{"compound": "wurtzite gallium nitride", "system": "gallium-site lithium (Li_Ga), charge 0, spin 1, about Cs symmetry, nucleus: Ga with 4 N at 1.92 to 1.96 Å, 1.96 Å from the atom with the most spin, mean of 3 alike", "method": "HSE06 hybrid DFT", "remark": "the isotropic part lacks core polarization", "⁶⁹Ga isotropic hyperfine coupling [MHz]": -47.0, "axial hyperfine coupling constant b of ⁶⁹Ga (with A∥ = a + 2b) [MHz]": 0.63}
{"compound": "beta-gallium oxide", "system": "gallium-site tungsten (W_Ga), charge +2, spin 1/2, on the Ga site with 6 O at a mean 2.00 Å, about Cs symmetry, nucleus: Ga with 6 O at 1.90 to 2.12 Å, 3.14 Å from the atom with the most spin, mean of 2 alike", "method": "PBEsol on HSE06 geometries", "remark": "the isotropic part lacks core polarization", "⁶⁹Ga isotropic hyperfine coupling [MHz]": 332, "axial hyperfine coupling constant b of ⁶⁹Ga (with A∥ = a + 2b) [MHz]": 4.37}